Calculated properties

With binary-encounter-Bethe (BEB) theory on G0W0 levels//ωB97X-D3(BJ), we obtain for gaseous Ru(CO)2(CNMe) (name: dicarbonyl(methyl isocyanide)ruthenium) (remark: not checked against measurements) a maximum total EI cross section of 21.1 Å² and an energy of the electron-impact ionisation cross-section maximum of 78 eV.
Calculations on gaseous P(vinyl)3 (name: trivinylphosphine) with binary-encounter-Bethe (BEB) theory on G0W0 levels//ωB97X-D3(BJ) (remark: this method missed its lab check) yield a maximum total EI cross section of 19.7 Å².